compound	symmetry	case	functional	remark	energy of substitution [eV]
Au2Zn2In	I4/mmm, #139	lead substitutional on indium, 1 out of 5	r2SCAN+SOC	doubtful: it includes the strain energy of another functional's geometry	0.16